First-principles data

At the MACE-MPA-0 (machine-learned potential) level, RbNaTlBi (R3m, no. 160) shows an energy of formation of -0.29 eV per atom.
According to GGA-PBEsol, WIr2Co (Ama2, no. 40) has an energy of formation of -0.27 eV per atom.
According to r²SCAN, Sn2PbGe2STe4 (P1, no. 1) has an energy of formation of -0.23 eV per atom.
At the revTPSS level, Nb12Ga6BC5 (P-31m, no. 162) (remark: doubtful: it includes the strain energy of another functional's geometry) shows an energy of formation of -0.65 eV per atom.
At the GGA-PBEsol level, CdHg2Se3 (Cmc21, no. 36) shows an energy of formation of -0.31 eV per atom.
According to LDA, lutetium pyrogermanate (Lu2Ge2O7) (C2/m, no. 12) (remark: doubtful: it includes the strain energy of another functional's geometry) has an energy of formation of -2.86 eV per atom.
At the PET-OMat-S (machine-learned potential) level, BaSr2Mg2As4 (C2/m, no. 12) shows an energy of formation of -0.95 eV per atom.
According to r²SCAN, V2WGe6 (C222, no. 21) has an energy of formation of -0.03 eV per atom.
According to PET-OMat-S+D3(BJ) (machine-learned potential), Ga2Ge2TeS (P2/m, no. 10) has an energy of formation of -0.33 eV per atom.
According to BLYP, SrMoNiP2 (I-4m2) (remark: doubtful: it includes the strain energy of another functional's geometry) has an energy of formation of -0.72 eV per atom.
According to r²SCAN, a sheet of Hf3ZrTiSe10 (Cm) (1 layer) (remark: doubtful: it includes the strain energy of another functional's geometry) has an energy of formation of -1.48 eV per atom.
At the BEEF-vdW level, Y5P4Sb (R-3m, no. 166) (remark: doubtful: it includes the strain energy of another functional's geometry) shows an energy of formation of -1.54 eV per atom.
At the TM level, Zn2AlNO2 (Cmc21) (remark: doubtful: it includes the strain energy of another functional's geometry) shows an energy of formation of -1.50 eV per atom.
According to HSE, BaBiSbB2O7 (R3, no. 146) has an energy of formation of -2.14 eV per atom.
According to SevenNet-0 (machine-learned potential), NbCuTe2 (P21/m, no. 11) has an energy of formation of -0.36 eV per atom.
At the MACE-MPA-0 (machine-learned potential) level, Cd6Zn6S9Te2Se (P31m) shows an energy of formation of -0.65 eV per atom.
At the HSE level, BaNi2Si (P63/mmc, no. 194) (remark: doubtful: it includes the strain energy of another functional's geometry) shows an energy of formation of -0.43 eV per atom.
According to r²SCAN+rVV10, Ta2RuNi5 (Cmmm, no. 65) has an energy of formation of -0.32 eV per atom.
According to rev-vdW-DF2, a two-dimensional (2D) nanosheet of AuGaTe2 (Ibam, no. 72) (1 layer thick) has an energy of formation of -0.05 eV per atom.
According to PET-OMat-S (machine-learned potential), ScMn3Ni6Cu6 (R3, no. 146) has an energy of formation of -0.04 eV per atom.
At the MACE-MPA-0 (machine-learned potential) level, CaCu2GaGe (Imm2, no. 44) shows an energy of formation of -0.33 eV per atom.
According to SCAN+rVV10, Ag5Cu4 (P31m, no. 157) (remark: doubtful: it includes the strain energy of another functional's geometry) has an energy of formation of 0.12 eV per atom.
At the r²SCAN level, Cs2Ga2As2O (C2/m, no. 12) shows an energy of formation of -0.99 eV per atom.
At the HSE level, Ge3Sn5 (Fmm2) (remark: doubtful: it includes the strain energy of another functional's geometry) shows an energy of formation of 0.05 eV per atom.
According to SevenNet-0 (machine-learned potential), Y2TiInN (P4/mmm, no. 123) has an energy of formation of -0.98 eV per atom.
According to SevenNet-0 (machine-learned potential), NiCu3Al3 (R3m, no. 160) has an energy of formation of -0.21 eV per atom.
At the r²SCAN level, NaAg2AsO4 (I-42m, no. 121) shows an energy of formation of -1.10 eV per atom.
At the r²SCAN+SOC level, TaV4Ga3 (Immm) (remark: doubtful: it includes the strain energy of another functional's geometry) shows an energy of formation of -0.21 eV per atom.
According to r²SCAN, CdHg2Te3 (I-4m2, no. 119) has an energy of formation of -0.32 eV per atom.
At the r²SCAN+SOC level, Ti4Nb4Ir (I4/mmm, no. 139) (remark: doubtful: it includes the strain energy of another functional's geometry) shows an energy of formation of -0.24 eV per atom.
In the lab, La2W2O9 (P-1) shows a formation enthalpy of -3707 kJ/mol. According to GGA-PBEsol, triclinic La2W2O9 has an energy of formation of -2.85 eV per atom.
According to WC, Y3Ru2Zn (P4/mmm, no. 123) (remark: doubtful: it includes the strain energy of another functional's geometry) has an energy of formation of -0.35 eV per atom.